Calculated properties

Compound & Space group & Functional & Volume [Å³ per atom] \\
\hline
rhombohedral PbGe$_2$Si$_2$ & #160 & DFT (r2SCAN) & 24.9 \\